Computed values

Task: estimate the transition-state theory on ωB97M-V//r²SCAN+rVV10 result for the reaction Ru(tmm)(CO)3 → Ru(tmm)(CO)2* + CO (Ru(tmm)(CO)3 = tricarbonyl(trimethylenemethane)ruthenium) on aminated (001) facet of monoclinic HfO2 with bridge sites occupied by NH2 at 3.8 groups/nm² and OH at 3.8 groups/nm² (supercell area 1.06 nm², p_gas = 10 Pa) (remark: r2SCAN+rVV10 missed its lab check on sticking probabilities; a lower path may exist; a lower, reacted state exists; the slab has a lower form).
Answer: Arrhenius parameter Ea for the rate constant from the adsorbed state at 250 °C 1.49 eV, log10[k(250 °C)/s⁻¹] for the adsorbed precursor state reacting -0.7, log10 kr (reverse reaction, kr in s⁻¹) at 250 °C 8.8 and base-10 logarithm of the reactive sticking coefficient, 250 °C -11.9

Task: estimate the rev-vdW-DF2//r²SCAN+rVV10 result for the reaction [C11H26NSi]* + HfCp(NMe2)3 → NMe2* + [C11H26NSi]Hf(C5H5)(NMe2)2* (HfCp(NMe2)3 = (cyclopentadienyl)tris(dimethylamido)hafnium) at a full inhibitor layer of (dimethylamino)dimethyl(octyl)silane (bound by SiMe2(nOct)(NMe2) → SiC12H28N* + ½ H2; 1.9 per nm²), less one molecule per cell, on clean (0001) surface of ruthenium (supercell area of 1.57 nm²) (remark: not checked against measurements; from a constrained structure, not a true saddle; the reference layer relaxed to a lower form).
Answer: transition-state energy referenced to the reactants at infinite separation 2.19 eV and activation barrier relative to the adsorbed state 3.31 eV

Task: estimate the transition-state theory on r²SCAN+rVV10 result for the reaction Hf(NMe2)4 → C8H23HfN4* + H* (by C-H scission; Hf(NMe2)4 = tetrakis(dimethylamido)hafnium) at a full inhibitor layer of pinacolborane (bound by HBpin → BC6H12O2* + ½ H2; 2.7 per nm²), less one molecule per cell, on clean (110) surface of tungsten (supercell area 1.48 nm², p_gas = 10 Pa) (remark: not checked against measurements; assumes that the H is carried off; other bonds change too; with estimated vibrations).
Answer: log10 of the net rate per site in s⁻¹ at 150 °C, for this reaction in the absence of competing ones 0.9, log10 of the net rate per site in s⁻¹ at 250 °C, for this reaction in the absence of competing ones -0.6 and log10 of the net rate per site in s⁻¹ at 350 °C, for this reaction in the absence of competing ones -1.5

Q: What does optB88-vdW//r²SCAN+rVV10 give for bis(1-dimethylamino-2-propoxo)copper adsorbed on bare TiN(100) slab (supercell area of 1.78 nm²) (remark: not checked against measurements; the adsorbed molecule has a nearly broken bond)?
A: The molecular adsorption energy, E(surface + molecule) − E(surface) − E(molecule) is -4.36 eV.

Task: estimate the r²SCAN+rVV10 result for the reaction MoOCl4 → MoOCl4* (with its Mo=O added across a bond of the surface's Si, which opens) on amorphous SiO2 with 4.1 F per nm² (1.45 nm² cell) (remark: one patch of a glass that a learned potential made; the slab has a lower form).
Answer: final-state (FS) bond length of the new Mo–O bond 1.91 angstrom and final-state (FS) bond length of the new O–Si bond 1.63 angstrom

Q: What does optB88-vdW//r²SCAN+rVV10 give for the reaction Ru(tmm)(CO)3 → Ru(tmm)(CO)2* + CO* (Ru(tmm)(CO)3 = tricarbonyl(trimethylenemethane)ruthenium) at a full inhibitor layer of p-toluidine (bound by toluidine → C7H8N* + ½ H2; 4.0 per nm²), less one molecule per cell, on clean (111) surface of copper (supercell area of 1.48 nm²) (remark: not checked against measurements; the inhibitors move aside, over an unknown barrier; the top may be a constrained point on the way into the layer)?
A: The transition-state energy referenced to the reactants at infinite separation is -0.05 eV and the change in transition-state energy on inhibition, inhibited minus uninhibited, most favourable site on each surface is -0.01 eV.